Calculated properties

DFT (r2SCAN) run on NaMo3Se3 in P63/m, (10-10) face, Se termination above Na finished: work function φ = 3.7 eV
DFT (r2SCAN) run on Sr3Rh8B6 in Fmmm, (111) face, half a layer of Rh termination above Sr finished: work function φ = 3.0 eV